hexagonal FrZnAs in P6̄m2, (112̄0) surface plane, 4.2 Å film | r2SCAN+SOC (remark: doubtful: it includes the strain energy of another functional's geometry) | surface formation energy 0.28 J/m^2